BaBr2 (barium bromide) (Pnma) (at the lattice parameters of BaI2) was studied in PBEsol, where its computed band gap equals 4.23 eV.
AsSbSe3 (Pnma) was studied in r2SCAN0, where its computed band gap equals 1.71 eV.
Within PBE, chalcopyrite ZnGeAs2 (I-42d) (uniaxial strain ∥ [001]: +1.5%, transverse dimensions constant) is found to have a computed band gap of 0.00 eV. Measurements on unstrained ZnGeAs2 (chalcopyrite, I-42d) find a band gap of 1.15 eV (300 K).
LiBiO3 (lithium bismuth oxide) (R-3c) was studied in r2SCAN, where its computed band gap equals 1.00 eV. When LiBiO3 (Pccn) is measured, the band gap is 1.63 eV.